formula	space group	system	functional	remark	result	experimental value
MnAu5	Amm2	-	HSE06	doubtful: it includes the strain energy of another functional's geometry	energy of formation -0.15 eV/atom	-
Ta₇V	Pmmm	-	r²SCAN	-	lattice constant a 3.269 Å; lattice constant b 4.647 Å; lattice constant c 9.244 Å; density 15.58 g/cm³; mean distance to the nearest neighbour 2.791 Å; shortest distance from V to its first shell of neighbours 2.733 Å	-
C₁₀H₁₀O₄S₂	P1̄	-	HSE06+D3	-	mean electron mass 1.60 m_e	-
zinc-blende CdSe	F-43m	+2.25% uniaxial strain along [111]	r²SCAN	-	hole mass (harmonic mean over directions) 0.233 m_e; energy relative to the unstrained cell 2.523 meV/atom; uniaxial stress, positive in tension 1.366 GPa	unstrained CdSe (P63mc): hole mass 0.6 m_e
RuAg7	I4/mmm	-	r²SCAN	-	volume 17.0 Å³/atom	-
Ag₃Zn₂F₇	I4/mmm	at 16 GPa	r²SCAN	-	onset of strong absorption (10 per μm) 4.739 eV; reflectance at 589 nm 7.283 %; refractive index at 589 nm 1.739; extinction coefficient at 589 nm 0.001; refractive index at 193 nm 1.718; extinction coefficient at 193 nm 0.399	-
CdHfN₂	P3m1	-	LDA	-	energy of formation -1.02 eV/atom	-
Lu₂C₂N₄O	C2/c	-	HSE06	-	calculated band gap 4.89 eV	-
Sr3V2O8	C2	-0.8% biaxial strain in the (001) plane	PBEsol	-	longest distance from V to its first shell of neighbours 1.714 Å; strain normal to the (001) plane 0.542 %	-
D022-type trinickel aluminide	-	-	SCAN	-	calculated band gap 0.00 eV	Ni3Al (phase not stated): band gap 0 eV (metallic, no gap)
TiMo₂S₈	P3̄m1	-	HSE06+D3(BJ)	-	calculated smallest direct gap 0.696 eV	-
Ca₃Mg₂Cu₂As₄	P3̄m1	-	PBEsol	-	median energy of the optical transitions 3.022 eV	-